Computed values

c-silicon, defect pair of substitutional Al and substitutional Al (Al_Si–Al_Si), charge -1, spin 1/2, about D3d symmetry, nucleus: Si with 3 Si at 2.34 to 2.35 Å and 1 Al at 2.40 Å, 2.4 Å from the atom with the most spin, mean of 6 alike
functional: HSE06
remark: the isotropic part lacks core polarization
isotropic hyperfine constant a(²⁹Si): -9.26 MHz
²⁹Si anisotropic hyperfine parameter b (with A∥ = a + 2b): -2.78 MHz